Calculated properties

Experimentally, unstrained CSi (8H, P63mc) has a band gap of 2.86 eV (indirect, exciton gap). Within BLYP, 8H-CSi (P63mc, #186) ((0001) plane strained biaxially by +1%) is found to have a calculated band gap of 2.1 eV.

As measured, MgSnO3 (phase not stated) has an optical gap of 3.38 eV (film, direct allowed, spray-deposited from 1:1 Mg:Sn solution, annealed at 500 C, Tauc plot). ilmenite-type MgSnO3 (R-3) was studied in r²SCANh, where its calculated band gap equals 4.0 eV.

Within hybrid DFT (HSE06), In4N8Sc3Y (P3m1, #156) is found to have a calculated band gap of 1.9 eV.

Within GFN1-xTB (tight binding), Ge9Si (Imm2, #44) (remark: doubtful: so small a gap may close between the k-points) is found to have a calculated band gap of 0.1 eV.

Within PBE0, Al2AsSb (Pmn21, #31) (in the Ga2AsSb lattice) is found to have a calculated band gap of 2.2 eV.

Measurements on unstrained Sb2Se3 (orthorhombic, Pnma) find a band gap of 1.2 eV (0 K, approximate). Sb2Se3 (Pnma, #62) (uniaxial [010] strain of -1.5%) was studied in HSE06@PBE, where its calculated band gap equals 1.1 eV.

Within PBE0@PBE, Mo3S8W (P-6m2, #187) (in the WMo3Se8 lattice) is found to have a calculated band gap of 1.6 eV.

Within DFT-PBEsol, Cs2PbGeI6 (Fm-3m) is found to have a calculated band gap of 0.7 eV.